Calculated properties

1. Ba2ScO3Cl (space group P4/nmm): r2SCAN m<sub>e</sub>* 0.60 m₀
2. VAg<sub>3</sub>SSe<sub>3</sub> (space group R3m): PBEsol+U (remark: doubtful) m<sub>e</sub>* 2.71 m₀